Simulation summary

Ge2 Si1 (space group I4/mmm) by GFN1-xTB (tight binding) → electronic DOS in a window of about ±0.2 eV centered on the Fermi energy 0.442 states/eV per atom, mean Fermi velocity ⟨v_F⟩ 9.318 10⁵ m/s, relative energy vs. the Cmcm polymorph 498.2 meV per atom
ordered Mg0.5Zn0.5S0.25Se0.75 (space group Pm) by SevenNet-l3i5 (machine-learned potential) → E_form -1.01 eV/atom